At the revPBE+D3(BJ) level, Hg2Zn2S3Se [P3m1] shows a volume per atom of 23.0 Å3/atom.
According to PET-OMAD-S (machine-learned potential), Ca2Pb3Sn3 [#115] (-0.75% biaxial strain in the (001) plane) has a volume per atom of 27.2 Å3/atom.